diamond cubic silicon (Fd-3m), Nb_i, ground-state structure at each charge state q
functional: HSE06 hybrid DFT
remark: a charge isn't stable at this strain
change in formation energy at +2% biaxial strain in the (001) plane in the most favourable orientation (charge -1, Fermi level at the valence band top): -233 meV

cubic gallium(III) arsenide, v_As, charge 0, spin 1/2, about Cs symmetry, nucleus: As with 4 Ga at 2.45 to 2.49 Å, 2.49 Å from the atom with the most spin
functional: r2SCAN on HSE06 geometries
remark: this charge is never the stable one
quadrupole coupling eQVzz/h of ⁷⁵As: 23.1 MHz
net spin on the atom (in its Voronoi cell): 0.050 electrons

a Ga dangling bond (backed by three N) near the interface of Al2O3 on Al0.25Ga0.75N(0001), 0.9 Å into the Al0.25Ga0.75N from interface 1, the Ga face, (0001), of Al0.25Ga0.75N against Al2O3, total charge 0, reaction: Ga• + HF → Ga-F + H
functional: r2SCAN meta-GGA
remark: one path at one site in one model; the released atom ends up bonded, not free; not checked against measurements
energy of the transition state relative to the neutral dangling bond alone and HF in the gas: 1.02 eV
energy of the final state relative to the neutral dangling bond alone and HF in the gas: 0.39 eV
reaction energy from separated reactants to separated products: 0.35 eV

I adsorbed on clean Cu(110), coverage 11.2 nm⁻², removal of one surface atom as Cu(g), cell area 0.72 nm²
functional: rev-vdW-DF2//r2SCAN+rVV10
remark: not checked against measurements; a rebuilt layer, which a real surface needn't reach; an upper bound; r2SCAN+rVV10's magnetism here may be an artefact
removal energy (at the easiest site found, with any ligands taken from the surface): 3.87 eV

the aqueous cleavage of the Si-O bond of SiF3-OSi(CH3)3 (a cluster model of a silylated oxide or low-k film) by F⁻, 3 further explicit waters, etchant at 1 mol/L, associative path
functional: PBE0-D3(BJ)/SMD//B3LYP-D4
remark: this method missed its lab check; the change with temperature is unreliable
log10 of the Eyring rate per bond in s⁻¹ (80 °C, 1 mol/L of etchant): 5.1

gaseous HfClBr, name: bromochlorohafnium
functional: ωB97M-V//ωB97X-D3(BJ)
remark: spin-contaminated
Hf 6s share of the orbital emptied by vertical ionization: 56 %
Hf 5d share of the orbital emptied by vertical ionization: 40 %
share of the orbital emptied by vertical ionization that lies outside the free atoms' occupied shells: 5 %
root-mean-square radius of the orbital emptied by vertical ionization: 1.7 Å

interstitial Au atom in hydrogenated amorphous silicon containing 10 at.% hydrogen, q = 0, ensemble mean over amorphous models, lowest-energy site in each
functional: r2SCAN meta-GGA
remark: this method missed its lab check; a learned potential made the glass; charge or spin leaves the guest in some cells
distance from Au to its nearest atom: 2.28 Å

dissociation of adsorbed C2H6 into adsorbed C2H5 and adsorbed H on the Si-terminated (021) surface of C49-TiSi2 (indexed with a < c < b)
functional: optB88-vdW//rev-vdW-DF2
remark: the same calculation in rev-vdW-DF2 missed its lab check
activation barrier from the adsorbed reactant: 1.57 eV
energy of the transition state relative to the gas-phase reactant: 1.32 eV

bare Ru(0001) versus β-Si3N4(0001) with 6.0 OH and 6.0 NH per nm², initial uptake of (ethylcyclopentadienyl)(pyrrolyl)ruthenium with no inhibitor, precursor at 10 Pa
functional: transition-state theory on rev-vdW-DF2//r2SCAN+rVV10 (no better than guessing on published processes)
remark: this method missed its lab check on sticking probabilities; first steps on ideal surfaces, not a film's selectivity; the slab has a lower form; this approach missed its lab check on selectivity; uptake on Ru(0001) may be too high
log10 of the uptake rate on Ru(0001) over that on hydroxylated Si3N4 (150 °C): 11.0
log10 of the uptake rate on Ru(0001) over that on hydroxylated Si3N4 (250 °C): 8.9
log10 of the uptake rate on Ru(0001) over that on hydroxylated Si3N4 (350 °C): 7.7

bcc tungsten, Mo_W
functional: DFT (PBEsol)
remark: this method missed its lab check
relaxation volume: -0.3 Å³
slope of the formation energy with tensile biaxial strain in the (110) plane: 8 meV/%
slope of the formation energy with tensile strain under uniaxial stress along [100]: 3 meV/%

Si-O bond-breaking step in the aqueous etch of Si(CH3)3-OSiH3 (low-k organosilicate glass cluster model) by two HF, microsolvated by 3 additional H2O, c(preassociated etchant) = 1 mol/L, direct path without an adduct
functional: ωB97M-V/SMD//B3LYP-D4
remark: this method missed its lab check; the change with temperature is unreliable
Gibbs energy barrier at 80 °C (largest rise from the reactants or any minimum reached first): 99.1 kJ/mol
log10 of the Eyring rate per bond in s⁻¹ (80 °C, 1 mol/L of preassociated etchant): -1.8

a-GaZnO (Ga:Zn = 2:1), O atom (bonded to 2 Ga and 1 Zn; 3.42 Å from the defect) at an O vacancy holding one H (charge -1; as H on metal; the missing O was bonded to 2 Ga and 1 Zn; nearest metals Ga at 1.4 Å, Zn at 1.5 Å, Ga at 2.1 Å, Zn at 3.1 Å and Ga at 3.3 Å)
functional: LAK on r2SCAN geometries
remark: such values missed their lab check; a learned potential made the glass; metals trap two of the electrons, and in HSE06 such forms are almost never as stable as charge +1
quadrupole coupling C_Q of ¹⁷O: 5.13 MHz

amorphous 2:2:1 indium-gallium-zinc oxide, Ga atom (bonded to 5 O at 1.86 to 2.13 Å) (the lower in coupling of 2 such), defect-free quenched configuration #5
functional: LAK on r2SCAN geometries
remark: such values missed their lab check; a learned potential made the glass
quadrupole coupling C_Q of ⁷¹Ga: -10.5 MHz

OH/H-terminated Ge(100)-(2×1) (one of each per dimer, all OH on the same side of the dimer row), band of the Ge-O stretch of OH bonded to Ge (2 modes per cell) at the reacting site before the step O-H* + HfCl4 → O-HfCl3* + HCl, simulation cell of 1.3 nm²
functional: r2SCAN+rVV10
harmonic wavenumber (intensity-weighted mean): 654 cm-1
harmonic wavenumber with D in place of H: 641 cm-1

amorphous In-Zn oxide (In:Zn = 1:5), O atom (bonded to 1 In and 3 Zn; 2.42 Å from the defect) at interstitial H (charge -1; as H on metal; nearest metals Zn at 1.6 Å, Zn at 1.7 Å, Zn at 2.7 Å, Zn at 2.8 Å and In at 2.8 Å)
functional: r2SCAN meta-GGA
remark: such values missed their lab check; a learned potential made the glass; usually not the lowest form at this charge
quadrupole coupling C_Q of ¹⁷O: 2.28 MHz
field-gradient asymmetry η: 0.62

sigma-5 (310)[001] symmetric tilt grain boundary in fcc Au with Bi impurity, on the Au site under the strongest compression, 1 solute/0.54 nm²
functional: r2SCAN meta-GGA
remark: this method missed its lab check
segregation energy from a substitutional site in bulk Au (negative if bound): 0.02 eV

a free-standing (211) film of 5 cation layers cut from antipolar orthorhombic (Pbca) HfO2, indexed on a 10.0 × 5.2 × 5.0 Å cell, at -3% biaxial strain, bare
functional: r2SCAN+rVV10
remark: not checked against measurements
mean bond length in cation layer 1 (counted from the surface, mean of both faces): 2.090 Å
mean bond length in cation layer 2 (counted from the surface, mean of both faces): 2.107 Å
mean bond length in cation layer 3 (counted from the surface, mean of both faces): 2.107 Å

InCp adsorbed on hydroxylated wurtzite ZnO(10-10), with 3.0 terminal OH, 3.0 bridging OH and 3.0 H2O per nm², intact molecule, surface coverage 0.75 nm^-2
functional: rev-vdW-DF2//r2SCAN+rVV10
remark: not checked against measurements
adsorption energy (negative if bound): -0.43 eV

InGaZnO4 in the amorphous phase, Ga atom (bonded to 4 O; 3.52 Å from the defect) at an O vacancy holding two H (charge 0; as one H on metal and a hydroxyl; the missing O was bonded to 3 In; nearest metals In at 2.0 Å, In at 2.1 Å, In at 2.3 Å, Zn at 3.0 Å and Zn at 3.2 Å)
functional: HSE06 on r2SCAN geometries
remark: such values missed their lab check; a learned potential made the glass; it may ionize in a larger cell; includes a lasting rearrangement of the glass
quadrupole coupling C_Q of ⁷¹Ga: 27.2 MHz

gaseous AlH3⁻, doublet, anion of: aluminium trihydride
functional: ωB97X-D3(BJ)
Al-H distance (center to ligand): 1.635 Å
H-Al-H angle: 112 degrees

low quartz (silicon dioxide), B_Si-Cu_i, charge 0, C1 symmetry, local vibrational mode: the highest of 4, mostly of atoms other than the defect's B, in a phonon gap
functional: r2SCAN meta-GGA
remark: its lab check passed, but had no case like this
harmonic wavenumber: 1023 cm-1

a-InZnO (In:Zn = 1:3), O atom (bonded to 2 In and 2 Zn; 2.93 Å from the defect) at an O vacancy holding one H (charge +1; as H on metal; the missing O was bonded to 3 In and 1 Zn; nearest metals Zn at 2.0 Å, In at 2.1 Å, In at 2.2 Å, In at 2.7 Å and Zn at 2.8 Å)
functional: r2SCAN meta-GGA
remark: not checked against measurements; a learned potential made the glass; without the cell's charged background, about 0.2 eV higher per unit of positive charge; with the core hole its sign may differ
initial-state O 1s binding-energy shift (relative to its element's mean in the defect-free film): 0.28 eV
initial-state O 1s binding-energy shift (relative to the same atom without the defect): -0.17 eV

heterostructure of GaSe-type monolayer AlTe on polar monolayer α-In2Se3, 1×1 on 1×1 cells, the polar layer strained to fit, the polar layer's dipole away from GaSe-type AlTe, which lies on its sixfold side
functional: HSE06 on r2SCAN+rVV10 geometries
remark: not checked against measurements
valence band maximum relative to the vacuum above (at 0.27 of the way from Γ to K): -5.684 eV
share of the valence band maximum on layer 1 from the bottom: 11 %
share of the valence band maximum on layer 2 from the bottom: 89 %
conduction band minimum relative to the vacuum above (at Γ): -5.175 eV
share of the conduction band minimum on layer 1 from the bottom: 88 %
share of the conduction band minimum on layer 2 from the bottom: 12 %

reaction Ru(cyclo[C(C(CH3)2)CHCHC(CH3)CHCH])(chd)* → Ru(chd)* + cyclo[C(C(CH3)2)CHCHC(CH3)CHCH]* on Ru(0001), chd: 1,3-cyclohexadiene
functional: harmonic transition-state theory on rev-vdW-DF2
remark: this method missed its lab check on barriers; a bond is so stretched that an adsorbate may be little more than its pieces; the path may not begin at the reactant's pose; no saddle was found on the path
log10 of the forward rate constant in s⁻¹ (200 °C): 13.0
log10 of the forward rate constant in s⁻¹ (300 °C): 13.1
log10 of the forward rate constant in s⁻¹ (400 °C): 13.1